Simulation summary

r2SCAN+rVV10 predicts that Nb(110) on HfO2(001) (tetragonal zirconia structure) has an interfacial distance of 1.44 Å.
r2SCAN+rVV10 predicts that the Cr(110)/rock salt-structured TaN(110) interface has an interfacial distance of 1.81 Å.
r2SCAN+rVV10 gives the Ru(0001)/HfGeO4(001) interface an interfacial distance of 1.49 Å.
r2SCAN+rVV10 gives the Ru(0001)/Ti-terminated PbTiO3(100) interface an interfacial distance of 2.08 Å.
r2SCAN+rVV10 predicts that Re(0001) on HfGeO4(001) (scheelite structure) has an interfacial distance of 1.30 Å.
r2SCAN+rVV10 predicts that the Ta(110)/LaAlO3(11−20) interface has an interfacial distance of 1.58 Å.
r2SCAN+rVV10 gives the TiAl(101)/polar orthorhombic hafnia-structured ZrO2(210) interface an interfacial distance of 1.90 Å.
r2SCAN+rVV10 predicts that the Ir(001)/Ta2O5(100) interface has an interfacial distance of 1.66 Å.
r2SCAN+rVV10 gives the Ni(001)/rock salt-structured TaN(110) interface an interfacial distance of 1.94 Å.
r2SCAN+rVV10 predicts that Ir(001) on YTaO4(010) (M′-fergusonite structure) has an interfacial distance of 1.99 Å.
r2SCAN+rVV10 predicts that the TiN(001)/HfSiO4(100) interface has an interfacial distance of 2.09 Å.
r2SCAN+rVV10 predicts that the Ir(001)/corundum-structured In2O3(01−12) interface has an interfacial distance of 1.58 Å.
r2SCAN+rVV10 gives V(110) on TiO2(101) (rutile structure) an interfacial distance of 1.33 Å.
r2SCAN+rVV10 predicts that the Au(001)/Sr-terminated SrHfO3(010) interface has an interfacial distance of 2.61 Å.
r2SCAN+rVV10 predicts that the Pt(001)/BeAl2O4(100) interface has an interfacial distance of 1.76 Å.
r2SCAN+rVV10 predicts that the Hf(0001)/CaF2(110) interface has an interfacial distance of 2.32 Å.